Calculated properties

* BeCdSi$_2$As$_4$ (I$\bar{4}$): strained cells' levels (r2SCAN, without spin-orbit coupling) conduction-band deformation potential 2.5 eV
* Nb2C (P-3m1): DFT (r2SCAN) D$_{calc}$ 7.75 g/cm3, ΔE vs. competing phases 11 meV/atom, cohesive energy of the solid 7.41 eV per atom, density of states at the Fermi level 0.27 per eV per atom [measured: density = 7.85 g/cm³ (Mo2C type, x-ray); Nb2C (hexagonal, P63/mmc): cohesive energy = 8.1 eV per atom (atomization energy from thermochemical data at 298 K)]